Computed values

According to DFT-r2SCAN, the (110) CuHfTi surface (P4/mmm, No. 123) (d_slab = 8.6 Å) has a mean NN distance of 2.614 Å, a film thickness t from the outermost nuclear positions of 6.603 Å and a minimum nearest-neighbour distance of 2.553 Å.